1. SiH₃SiH* decomposition to SiH₃* + SiH* on an Si-terminated IrSi(011) slab with axes labelled so that b < a < c: optB88-vdW//rev-vdW-DF2 (remark: the same calculation in rev-vdW-DF2 missed its lab check) forward barrier E_a,fwd, referenced to the adsorbed reactant 0.75 eV
2. gas-phase oxidative addition Ru(cymene) + NH3 → RuH(cymene)(NH2), cymene: p-cymene: transition-state theory with Eckart tunneling on PW6B95-D3(BJ)//ωB97X-D3(BJ) (ωB97X-V for some structures) (remark: the same calculation in ωB97M-V missed its lab check on rates; needs a change of spin, so may be far slower; may be far slower at low pressure) log10 of the high-pressure-limit rate constant (cm³ molecule⁻¹ s⁻¹) for the triplet pathway at 100 °C -15.2, log10 of the high-pressure-limit rate constant (cm³ molecule⁻¹ s⁻¹) for the triplet pathway at 200 °C -14.8, log10 of the high-pressure-limit rate constant (cm³ molecule⁻¹ s⁻¹) for the triplet pathway at 300 °C -14.6, log10 of the high-pressure-limit rate constant (cm³ molecule⁻¹ s⁻¹) for the triplet pathway at 400 °C -14.3
3. ionizing electron–Ta(NH₂)₄ collision producing Ta(NH₂)₃ + NH₂⁺ + 2e in the gas phase: CCSD(T)//ωB97X-D3(BJ) (remark: not checked against measurements) minimum energy thermochemically required for the reaction at 0 K 14.98 eV
4. a free-standing (100) film of 6 cation layers cut from polar orthorhombic (Pca21) HfO2, polar axis c, with 3 H2O taken up on each face per 25 Å² cell: r2SCAN+rVV10 (remark: not checked against measurements) tensile (+) or compressive (−) surface stress along the cell's 5.01 Å axis -0.17 N/m, surface stress τ transverse to the 5.01 Å unit-cell edge (τ > 0 tensile) -2.03 N/m, absolute in-plane shear surface stress parallel to the 5.01 Å cell edge 0.35 N/m
5. first transition state in the aqueous oxidation of the Si-H bond of Si(OH)2F-H by HO2⁻, 3 further explicit waters, etchant at 1 mol/L, multistep oxidation; at this point: Si-O forms: B3LYP-D4/C-PCM Si(central)–H(leaving) bond length 1.466 Å, imaginary frequency magnitude 46 cm^-1, incipient Si–O bond length 2.777 Å, bond angle between the attacking and departing groups 74 °
6. wurtzite AlN with Gd on 33.3% of the cation sites, stress-free, one quasi-random Al32Gd16N48 cell: DFT (LDA) (remark: the same calculation in r2SCAN+rVV10 missed its lab check) in-plane optical dielectric constant (perpendicular to c) 5.91, high-frequency relative permittivity ε_∞ along c 5.95
7. the gas-phase dissociation Ru(CO)4(PH3) → Ru(CO)4 + PH3: ωB97M-V//ωB97X-D3(BJ) (remark: not checked against measurements) bond dissociation energy at 0 K 1.20 eV
8. gaseous Si(SiMe3)F3, name: trifluoro(trimethylsilyl)silane: ωB97M-V//ωB97X-D3(BJ) root-mean-square radius of the orbital emptied on vertical ionisation 2.0 Å
9. gas-phase reaction SiCl3(NH2) → SiCl2(NH2) + Cl: ωB97M(2)//PBE0-D3(BJ) bond strength as the dissociation enthalpy at T = 298 K 466.4 kJ/mol
10. the reaction Mo((CH3)3CN)Cl* → Mo((CH3)3CN)* + Cl* on Mo(110): rev-vdW-DF2 (remark: this method puts whole depositions too far uphill; a bond is so stretched that an adsorbate may be little more than its pieces; a ligand is bound by another atom than usual) Δ_rE for separately adsorbed species -0.28 eV
11. electron-induced ion-pair dissociation of gaseous RuF(CO)₂ into CO⁺ and RuF(CO)⁻: ωB97M-V//ωB97X-D3(BJ) (remark: not checked against measurements) minimum energy thermochemically required for the reaction at 0 K 14.10 eV
12. the gas-phase ion-pair formation e⁻ + InMe2(NEtMe) → InMe(NEtMe)⁺ + CH3⁻ + e⁻: PBE0-D3(BJ)//ωB97X-D3(BJ) (remark: not checked against measurements) minimum energy thermochemically required for the reaction at 0 K 8.56 eV